First-principles data

[LAK ΔSCF on r2SCAN geometries] a-GaZnO (Ga:Zn = 2:1), Ga atom (neighbours O at 1.81, 1.84 and 1.91 Å; H at 1.54 Å; nearest metal Zn at 3.03 Å; 1.54 Å from the defect) at an O vacancy holding one H (charge +1; as H on metal; the missing O was bonded to 2 Ga and 1 Zn; nearest metals Ga at 2.1 Å, Zn at 2.4 Å, Ga at 2.5 Å, Ga at 2.6 Å and Zn at 3.2 Å) (remark: not checked against measurements; a learned potential made the glass; without the cell's charged background, about 0.2 eV higher per unit of positive charge): Ga 2p core-level binding energy shift relative to the Ga average in the defect-free film = 0.05 eV
[r2SCAN ΔSCF on r2SCAN+rVV10 geometries] clean W(110), C atom (in CH3Al; bonded to 3 H and Al) of the adsorbed product of the step AlMe2* → AlMe* + Me* (earlier: AlMe3 monomer dissociates at its bond to Me), surface coverage 0.88 nm⁻² (remark: not checked against measurements; the product may have lower forms; a charge-transfer final state, so the main line may lie higher): ΔBE(C 1s) vs. C bonded to 3 H and Al in AlMe3(g) (adsorbate-free surface work function added) = -1.19 eV, final-state (screening) part of the C 1s shift (relative to C bonded to 3 H and Al in gaseous AlMe3, after adding the adsorbate-free surface's work function) = -2.13 eV
[r²SCAN] a-InGaO (In:Ga = 1:5), O atom (bonded to 1 In and 2 Ga; 3.13 Å from the defect) at interstitial H (charge +1; as a hydroxyl; nearest metals Ga at 2.5 Å, In at 2.6 Å, Ga at 2.6 Å, In at 2.6 Å and Ga at 2.7 Å) (remark: not checked against measurements; a learned potential made the glass; without the cell's charged background, about 0.2 eV higher per unit of positive charge; with the core hole its sign may differ): O 1s binding energy shift in the initial-state approximation, relative to the O mean in the pristine film = 0.30 eV, O 1s BE shift (initial state only, same atom, defective minus pristine) = 0.03 eV
[HSE06] threefold-coordinated Si atom bonded to two Si and one O, close to the Al2O3/Si(001) interface, 0.6 Å into the Si from interface 2, the lower (001) face of Si against Al2O3, total charge 0, reaction: Si• + HF → Si-F + H (remark: one path at one site in one model; the released atom ends up bonded, not free; an end point may not be fully relaxed; not checked against measurements): final-state energy relative to the isolated neutral dangling bond and gas-phase HF = -0.76 eV